First-principles data

monoclinic HfO2 [P21/c], In on Hf's site next to interstitial H, charge +1, spin 1/2, about C1 symmetry, nucleus: O with 2 Hf at 2.06 to 2.09 Å and 1 In at 2.07 Å, 2.72 Å from the atom with the most spin | r²SCAN on HSE06 geometries (remark: in a test radical the isotropic part was over 25% off the all-electron value) | ¹⁷O A_iso -7.64 MHz | ¹⁷O anisotropic hfi parameter (A∥ − a)/2 -6.17 MHz
HfZrO4 (HZO) [Pc], W–Y defect pair (W(Hf)–Y(Hf)), polar orthorhombic phase, Hf and Zr in alternate (001) planes, charge 0, spin 1/2, about C1 symmetry, nucleus: O with 1 W at 2.07 Å, 2 Zr at 2.17 to 2.33 Å and 1 Hf at 2.29 Å, 2.07 Å from the atom with the most spin | DD-PBE0 on HSE06 geometries | ¹⁷O A_iso 0.73 MHz | ¹⁷O anisotropic hfi parameter (A∥ − a)/2 -4.92 MHz | ¹⁷O NQCC -2.12 MHz | atomic spin population (Voronoi partitioning) 0.040 electrons
monoclinic zirconium dioxide, Si–H defect pair (Si(Zr)–H(i)), charge 0, spin 1/2, about C1 symmetry, nucleus: O with 1 H at 1.00 Å and 3 Zr at 2.17 to 2.26 Å, 2.92 Å from the atom with the most spin | DD-PBE0 on HSE06 geometries (remark: this charge is never the stable one) | ¹⁷O A_iso -65.0 MHz | ¹⁷O anisotropic hfi parameter (A∥ − a)/2 -14.4 MHz | ¹⁷O NQCC -5.59 MHz | atomic spin population (Voronoi partitioning) 0.080 electrons
sapphire (aluminum oxide), C–Ca defect pair (C(Al)–Ca(Al)), charge +1, spin 1/2, about C1 symmetry, nucleus: O with 4 Al at 1.87 to 2.04 Å, 2.74 Å from the atom with the most spin | r²SCAN on HSE06 geometries (remark: a lower, rearranged state exists; in a test radical the isotropic part was over 25% off the all-electron value) | ¹⁷O A_iso -7.80 MHz | ¹⁷O anisotropic hfi parameter (A∥ − a)/2 -6.79 MHz